| Crystal | Case | Theory | Remark | (0/-) defect level above the top of the valence band [eV] | Pressure coefficient of ε(0/-1) − E$_V$ [meV/GPa] | ∂(E$_{CBM}$ − ε(0/-1))/∂P [meV/GPa] |
|---|---|---|---|---|---|---|
| α-quartz silica | $\mathrm{Mg_{Si}}$–$\mathrm{V_{O}}$ center, charge-state-specific ground-state geometry | r2SCAN | its two charges lie on unlike sites or axes; not checked against measurements | 4.00 | 51 | 42 |